At the DFT (r2SCAN) level, Np2NaS3 [Immm, #71] shows a DOS(EF) (with SOC) of 0.71 per eV per atom.
At the r2SCAN+rVV10 level, TiTe [P4/nmm, #129] shows a DOS(EF) (with SOC) of 0.46 per eV per atom.
According to DFT (r2SCAN), PtRhNiCr [Pmmm, #47] has a DOS(EF) (with SOC) of 1.08 per eV per atom and a cohesive energy per atom with spin-orbit coupling (SOC) of 4.81 eV/atom.
At the DFT (r2SCAN) level, Co2U3Si7 [Cmmm, #65] shows a DOS(EF) (with SOC) of 0.57 per eV per atom.
According to DFT (r2SCAN), AlW [Fd-3m, #227] has a DOS(EF) (with SOC) of 0.16 per eV per atom and a cohesive energy per atom with spin-orbit coupling (SOC) of 5.65 eV/atom.
According to DFT (r2SCAN), Sr3Sn13 [Amm2] has a DOS(EF) (with SOC) of 0.45 per eV per atom.
At the DFT (r2SCAN) level, Ir4ZrY [F-43m, #216] shows a DOS(EF) (with SOC) of 0.67 per eV per atom and a cohesive energy per atom with spin-orbit coupling (SOC) of 6.67 eV/atom.
At the DFT (r2SCAN) level, Tl2Sr4N [I4_1/amd, #141] shows a DOS(EF) (with SOC) of 0.46 per eV per atom.
According to DFT (r2SCAN), Sn2PdLa6 [P-62m, #189] has a DOS(EF) (with SOC) of 0.90 per eV per atom.
At the DFT (r2SCAN) level, BiAu2Mg [P4/mmm, #123] shows a DOS(EF) (with SOC) of 0.31 per eV per atom.
According to DFT (r2SCAN), CuPtIrMg3Y3 [P-6, #174] has a DOS(EF) (with SOC) of 0.73 per eV per atom and a cohesive energy per atom with spin-orbit coupling (SOC) of 4.28 eV/atom.
At the DFT (r2SCAN) level, PtFe7 [Im-3m, #229] shows a DOS(EF) (with SOC) of 0.36 per eV per atom and a cohesive energy per atom with spin-orbit coupling (SOC) of 4.79 eV/atom.
At the DFT (r2SCAN) level, Pd9Fe2Hf [P4/mmm, #123] shows a DOS(EF) (with SOC) of 0.40 per eV per atom.
At the r2SCAN+rVV10 level, Sr4Pd2Bi5 [P2/m] shows a DOS(EF) (with SOC) of 0.38 per eV per atom.
According to DFT (r2SCAN), Sn4Al2Ca3 [C2/m, #12] has a DOS(EF) (with SOC) of 0.14 per eV per atom.
According to DFT (r2SCAN), NpNiCeS4 [P2_1/m, #11] has a DOS(EF) (with SOC) of 0.37 per eV per atom.
According to DFT (r2SCAN), Pt4La4Sr [I4/m, #87] has a DOS(EF) (with SOC) of 0.63 per eV per atom.
At the DFT (r2SCAN) level, CaInSn [P63/mmc] shows a DOS(EF) (with SOC) of 0.11 per eV per atom.
According to DFT (r2SCAN), Ni9Hf2Y [R-3m, #166] has a DOS(EF) (with SOC) of 0.77 per eV per atom and a cohesive energy per atom with spin-orbit coupling (SOC) of 5.18 eV/atom.
According to DFT (r2SCAN), AgVSb [P4/nmm, #129] has a DOS(EF) (with SOC) of 0.45 per eV per atom.
According to DFT (r2SCAN), SnNi5La12 [Immm, #71] has a DOS(EF) (with SOC) of 0.89 per eV per atom.
According to DFT (r2SCAN), Ni2NbSn [Fm-3m] has a DOS(EF) (with SOC) of 0.51 per eV per atom.
At the DFT (r2SCAN) level, Au6CuPd5 [Cmmm, #65] shows a DOS(EF) (with SOC) of 0.32 per eV per atom.
At the DFT (r2SCAN) level, Pd6Cu2Sb [C2/m] shows a DOS(EF) (with SOC) of 0.44 per eV per atom.
At the r2SCAN+rVV10 level, PtMnSe4 [C2/m, #12] shows a DOS(EF) (with SOC) of 0.13 per eV per atom.
At the r2SCAN+rVV10 level, Bi4In2CaBa2 [C2/m, #12] shows a DOS(EF) (with SOC) of 0.25 per eV per atom.
At the DFT (r2SCAN) level, Y2InSn3 [Cmmm] shows a DOS(EF) (with SOC) of 0.42 per eV per atom.
At the DFT (r2SCAN) level, PdIr2Ta [P4/mmm, #123] shows a DOS(EF) (with SOC) of 0.68 per eV per atom.
According to r2SCAN+rVV10, La6GeSb2 [Amm2, #38] has a DOS(EF) (with SOC) of 0.49 per eV per atom.
According to DFT (r2SCAN), Cu3Pt12Co [P4/mmm, #123] has a DOS(EF) (with SOC) of 0.86 per eV per atom and a cohesive energy per atom with spin-orbit coupling (SOC) of 5.00 eV/atom.
According to r2SCAN+rVV10, MnCuSb2Se5 [Cmc2_1, #36] has a DOS(EF) (with SOC) of 0.33 per eV per atom.
According to DFT (r2SCAN), MgPd6Sb2 [C2/m] has a DOS(EF) (with SOC) of 0.39 per eV per atom.